Calculated properties

We ran hybrid DFT (HSE06) on Na2GdF6 (space group P321) and found that its calculated lowest direct bandgap is 0.50 eV. When SrPdCuGa2 (space group I-4m2) is calculated with DFT (r2SCAN), the avg. Bader vol. (Sr) is 18.7 Å3, the avg. Bader vol. (Pd) is 22.7 Å3, the avg. Bader vol. (Cu) is 17.8 Å3 and the avg. Bader vol. (Ga) is 19.6 Å3. When Ba2Pt6SiAs (space group R-3m) is calculated with DFT (r2SCAN), the Vzz(Ba) is -6.98 ×10²¹ V/m², the asymmetry parameter η of the Ba EFG tensor is 0.00, the unsigned quadrupole coupling constant (QCC) of Ba is 39.8 MHz, the highest pure quadrupole resonance frequency of barium is 19.9 MHz, the Vzz(Si) is -4.09 ×10²¹ V/m² and the asymmetry parameter η of the Si EFG tensor is 0.00. When LaPtCuAl2 (space group P4/nmm) is calculated with DFT (r2SCAN), the total DOS at the Fermi energy calculated with SOC is 0.64 per eV per atom and the atomisation energy per atom including spin-orbit effects is 4.84 eV per atom. We ran DFT (r2SCAN) on CaAgAu4In2 (space group R-3m) and found that its E_form is -0.37 eV per atom. When Dy2ZnS4 (space group Pnma) is calculated with DFT (r2SCAN), the elastic shear modulus is 30.1 GPa, the modulus of elasticity is 79.2 GPa, the Poisson's coefficient ν is 0.32, the calculated density is 5.14 g/cc, the bulk modulus is 71.8 GPa and the Ranganathan–Ostoja-Starzewski anisotropy index is 0.04. We ran DFT (r2SCAN) on AuP2 (space group C2/c) and found that its avg. Bader vol. (Au) is 21.3 Å3 and its avg. Bader vol. (P) is 17.3 Å3. When LaMnCoC2 (space group I-4m2) is calculated with DFT (r2SCAN), the magnetic moment is 0.00 μB per atom. When La2ScPd4Si3 (space group P-4m2) is calculated with DFT (r2SCAN), the La 5d contribution to N(EF) in states per eV per La atom is 1.07, the La 4f contribution to N(EF) in states per eV per La atom is 0.099, the Sc 3d contribution to N(EF) in states per eV per Sc atom is 1.06, the Pd 4d contribution to N(EF) in states per eV per Pd atom is 0.32 and the Si 3p contribution to N(EF) in states per eV per Si atom is 0.61. When Cs2MnO4 (space group Pnma) is calculated with r2SCAN+U, the energy separation between the spin-up and spin-down valence band maxima is 1.59 eV and the CBM offset between the two spin channels is 0.89 eV. We ran r2SCAN+SOC on K3MoO(SH)S3 (space group Pmn21) and found that its hole-band spin splitting is 0.00 meV and its conduction-band spin splitting is 0.00 meV. We ran DFT (r2SCAN) on Au2AlSn (space group R-3m) and found that its nearest-neighbour Au–Al distance is 2.63 angstrom and its nearest-neighbour Au–Sn distance is 2.99 angstrom.